According to r2SCAN with a full core hole, a hydroxyl's O at interstitial H (charge +1) in a-InGaZnO (In:Ga:Zn = 10:1:1) (remark: such values missed their lab check; a learned potential made the glass; some sites aren't minima in HSE06; some sites include a lasting rearrangement of the glass) has an onset of the O K-edge absorption (where the cross-section reaches 0.25 Mb, with 1 eV broadening, calibrated to ZnO's measured peak, mean over the 7 sites where it's bonded to 3 In) of 533.25 eV, a centroid of the O K-edge absorption (over 528 to 548 eV, with 1 eV broadening, calibrated to ZnO's measured peak, mean over 15 sites) of 539.24 eV, a centroid of the O K-edge absorption (over 528 to 548 eV, with 1 eV broadening, calibrated to ZnO's measured peak, lowest of 15 sites) of 538.80 eV, a centroid of the O K-edge absorption (over 528 to 548 eV, with 1 eV broadening, calibrated to ZnO's measured peak, highest of 15 sites) of 539.77 eV, a scatter (1σ) of the centroid of the O K-edge absorption (over 15 sites) of 0.30 eV and a centroid of the O K-edge absorption (over 528 to 548 eV, with 1 eV broadening, calibrated to ZnO's measured peak, mean over the 4 sites where it's bonded to 2 In) of 539.31 eV.
At the r2SCAN with half a core hole level, an O atom (neighbours Ga at 1.85 Å (which has 5 O), Ga at 1.85 Å (5 O), Ga at 1.96 Å (5 O)) in am-Ga$_{2}$O$_{3}$ (quenched, defect-free, sample ID 2, 1 eV broadening applied, energy calibrant: measured ZnO peak) (remark: such values missed their lab check; a learned potential made the glass) shows an onset of the O K-edge absorption (where the cross-section reaches 0.25 Mb) of 532.94 eV, a centroid of the O K-edge absorption (over 528 to 548 eV) of 539.69 eV, a peak energy of the O K-edge absorption (1st of 3 peaks) of 534.8 eV, a peak energy of the O K-edge absorption (2nd of 3 peaks) of 539.3 eV and a peak energy of the O K-edge absorption (3rd of 3 peaks) of 546.6 eV.
According to r2SCAN with a full core hole, an O atom (neighbours Ga at 1.91 Å (which has 4 O), Zn at 1.93 Å (4 O), Zn at 2.13 Å (4 O), In at 2.18 Å (3 O); 2.52 Å from the defect) at an O vacancy (charge 0; the missing O was bonded to 3 In and 1 Zn; nearest metals In at 1.3 Å, In at 2.1 Å, Zn at 2.2 Å, In at 2.9 Å and Ga at 3.0 Å) in am-InGaZnO$_{4}$ (1 eV broadening, energies calibrated against the measured ZnO peak) (remark: such values missed their lab check; a learned potential made the glass) has an onset of the O K-edge absorption (where the cross-section reaches 0.25 Mb) of 531.94 eV, a centroid of the O K-edge absorption (over 528 to 548 eV) of 538.46 eV, a peak energy of the O K-edge absorption (1st of 3 peaks) of 534.2 eV, a peak energy of the O K-edge absorption (2nd of 3 peaks) of 535.8 eV and a peak energy of the O K-edge absorption (3rd of 3 peaks) of 537.5 eV.
According to LAK with a full core hole on r2SCAN geometries, an O atom (neighbours Ga at 1.84 Å (which has 5 O), In at 2.08 Å (6 O), In at 2.14 Å (6 O)) in amorphous In-Ga-Zn oxide (In:Ga:Zn = 3:1:1) (defect-free, quenched sample 1, 1 eV broadening, energy scale calibrated to ZnO's measured peak) (remark: such values missed their lab check; a learned potential made the glass) has an onset of the O K-edge absorption (where the cross-section reaches 0.25 Mb) of 531.98 eV, a centroid of the O K-edge absorption (over 528 to 548 eV) of 538.41 eV, a peak energy of the O K-edge absorption (1st of 2 peaks) of 534.6 eV and a peak energy of the O K-edge absorption (2nd of 2 peaks) of 537.5 eV.
At the LAK with a full core hole on r2SCAN geometries level, the mean spectrum of 8 random O atoms in a-InGaZnO (In:Ga:Zn = 1:1:2) (quenched, defect-free, sample ID 1, 1 eV broadening applied, energy calibrant: measured ZnO peak) (remark: such values missed their lab check; a learned potential made the glass) shows an onset of the O K-edge absorption (where the cross-section reaches 0.25 Mb) of 531.88 eV, a centroid of the O K-edge absorption (over 528 to 548 eV) of 538.55 eV and a peak energy of the O K-edge absorption (the only peak) of 534.4 eV.
At the LAK with a full core hole on r2SCAN geometries level, an O atom (neighbours Ga at 1.81 Å (which has 4 O), Zn at 1.92 Å (4 O), In at 2.11 Å (5 O); 2.8 Å from the defect) at an O vacancy (charge 0; the missing O was bonded to 2 In, 1 Ga and 1 Zn; nearest metals Ga at 1.8 Å, In at 2.1 Å, In at 2.1 Å, Zn at 2.5 Å and Ga at 3.5 Å) in a-InGaZnO (In:Ga:Zn = 5:1:3) (1 eV broadening, energies calibrated against the measured ZnO peak) (remark: such values missed their lab check; a learned potential made the glass) shows an onset of the O K-edge absorption (where the cross-section reaches 0.25 Mb) of 531.84 eV, a centroid of the O K-edge absorption (over 528 to 548 eV) of 538.63 eV, a peak energy of the O K-edge absorption (1st of 3 peaks) of 532.8 eV, a peak energy of the O K-edge absorption (2nd of 3 peaks) of 534.2 eV and a peak energy of the O K-edge absorption (3rd of 3 peaks) of 537.4 eV.
According to r2SCAN with a full core hole, an O atom (neighbours Ga at 1.78 Å (which has 4 O), Ga at 1.85 Å (4 O), In at 2.16 Å (6 O); 2.92 Å from the defect) at an O vacancy (charge +2; the missing O was bonded to 1 In and 2 Ga; nearest metals Ga at 2.6 Å, In at 2.7 Å, Ga at 2.8 Å, Zn at 3.3 Å and Ga at 3.3 Å) in amorphous In-Ga-Zn oxide (In:Ga:Zn = 2:1:2) (1 eV broadening, energy scale calibrated to ZnO's measured peak) (remark: such values missed their lab check; a learned potential made the glass) has an onset of the O K-edge absorption (where the cross-section reaches 0.25 Mb) of 532.36 eV, a centroid of the O K-edge absorption (over 528 to 548 eV) of 538.73 eV, a peak energy of the O K-edge absorption (1st of 2 peaks) of 534.6 eV and a peak energy of the O K-edge absorption (2nd of 2 peaks) of 537.7 eV.
At the LAK with a full core hole on r2SCAN geometries level, an O atom (neighbours Zn at 1.96 Å (which has 4 O), In at 2.09 Å (6 O), In at 2.10 Å (6 O)) in amorphous In-Ga-Zn oxide (In:Ga:Zn = 2:1:1) (defect-free, quenched sample 2, 1 eV broadening, energy scale calibrated to ZnO's measured peak) (remark: such values missed their lab check; a learned potential made the glass) shows an onset of the O K-edge absorption (where the cross-section reaches 0.25 Mb) of 531.36 eV, a centroid of the O K-edge absorption (over 528 to 548 eV) of 538.21 eV, a peak energy of the O K-edge absorption (1st of 3 peaks) of 533.5 eV, a peak energy of the O K-edge absorption (2nd of 3 peaks) of 537.4 eV and a peak energy of the O K-edge absorption (3rd of 3 peaks) of 547.4 eV.